Q: What does r2SCAN+D3(BJ) give for monoclinic lithium bismuth tantalum oxide LiBi₄Ta₃O₁₄ (C2/c)?
A: The frequency of the lowest Γ-point optical mode (negative values denote imaginary frequencies) is 47.18 cm-1, the average high-frequency dielectric constant is 5.516 and the n_avg (long-wavelength limit, mean over directions) is 2.349.

Q: What does PET-MAD-S 1.6+D3(BJ) (machine-learned potential) give for monoclinic Zr₂PtS₄Se₂ (Cm)?
A: The frequency of the lowest Γ-point optical mode (negative values denote imaginary frequencies) is 44.91 cm-1.